Task: estimate the r²SCAN result for V2TiSi2C5 (P3m1) (+1% biaxial strain in the (0001) plane, other dimensions held).
Answer: mean distance to the nearest neighbour 1.925 Å, shortest distance from C to its first shell of neighbours 1.865 Å and longest distance from C to its first shell of neighbours 2.108 Å

Task: estimate the LDA result for VCo6Ge (P4/mmm) (-1.5% biaxial strain in the (001) plane).
Answer: calculated band gap 0.00 eV

Task: estimate the PBEsol result for rhombohedral Ta$_4$B$_3$P (R$\bar{3}$m).
Answer: calculated band gap 0.00 eV

Task: estimate the SevenNet-l3i5 (machine-learned potential) result for monoclinic ZnCuS$_2$O$_8$ (C2/m).
Answer: energy of formation -1.21 eV per atom

Task: estimate the rigid-ion Morse (force field) result for X2-Sc$_2$SiO$_5$ (C2/c) (+0.75% biaxial strain in the (001) plane).
Answer: volume 12.2 Å³ per atom

Q: What does PBEsol give for trigonal In$_3$Rh$_4$Y$_2$ (P$\bar{3}$m1)?
A: The energy of formation is -0.60 eV per atom.

Q: What does PBEsol give for monoclinic ZnMgPb$_2$Te$_4$ (Pm)?
A: The mean electron mass is 0.46 electron masses.

Q: What does MACE-MPA-0 (machine-learned potential) give for orthorhombic NiPt$_2$Pd$_3$Fe$_2$ (Pmm2)?
A: The shear modulus (Hill average) is 75.15 GPa, the Young's modulus (Hill average) is 200.4 GPa, the Poisson's ratio (Hill average) is 0.334, the longitudinal speed of sound in a polycrystal is 4.843 km/s, the transverse speed of sound in a polycrystal is 2.420 km/s and the elastic Debye temperature is 333.6 K.

Task: estimate the PET-OMat-S (machine-learned potential) result for rhombohedral Al$_7$P$_4$Sb$_3$ (R3).
Answer: elastic constant C44 33.51 GPa, Poisson's ratio (Hill average) 0.256, Vickers hardness (empirical estimate) 5.717 GPa, longitudinal speed of sound in a polycrystal 5.914 km/s, transverse speed of sound in a polycrystal 3.387 km/s and elastic Debye temperature 386.4 K

Task: estimate the HSE06 result for monoclinic BaTeP$_2$O$_8$ (C2/m).
Answer: calculated band gap 4.34 eV

As measured, unstrained LaSb (NaCl type, Fm-3m) has a band gap of 0 eV (a metal, no gap).
Task: estimate the r²SCAN+rVV10 result for cubic LaSb (Pm$\bar{3}$m) (on the lattice of LaAs).
Answer: calculated band gap 0.00 eV

Q: What does r²SCAN+rVV10 give for monoclinic Al$_4$CoTa$_2$ (Cm) (remark: doubtful: it includes the strain energy of another functional's geometry)?
A: The energy of formation is -0.21 eV per atom.

Q: What does PBEsol give for trigonal Al$_2$In$_4$NAs$_5$ (P3m1) (-2% biaxial strain in the (0001) plane)?
A: The calculated band gap is 0.00 eV.

Q: What does r²SCAN give for SnGeSeTe (R3m) (+2% biaxial strain in the (10-10) plane)?
A: The volume is 28.9 Å³ per atom.

Task: estimate the HSE06 result for orthorhombic Au$_2$PdNi$_3$Ta$_2$ (Ibam) (Ibam order with 25% unlike pairs).
Answer: density of states within about 0.4 eV of the Fermi level 0.485 states/eV per atom

Q: What does PBEsol give for orthorhombic Zr$_2$SiGeO$_8$ (Pmma)?
A: The mean electron mass is 0.46 electron masses.